Simulation summary

ruthenium at a Σ7 (321)[-111] symmetrical tilt grain boundary in face-centered cubic iridium, substitutional at Ir site, 1.21 solute atoms/nm² by DFT (r2SCAN) (remark: the solute's site lies off the boundary plane) → shortest Ru-Ir contact 2.59 Å, q<sub>Bader</sub>(Ru solute) 0.38 e, expansion normal to the boundary relative to the clean boundary -0.01 Å